1. amorphous InGaZnO₄ with a low mass density of 4.75 g cm⁻³, Zn atom (bonded to 4 O at 1.90 to 2.10 Å), defect-free, quenched sample 1: LAK on r2SCAN geometries (remark: such values missed their lab check; a learned potential made the glass) quadrupole coupling C_Q of ⁶⁷Zn 26.9 MHz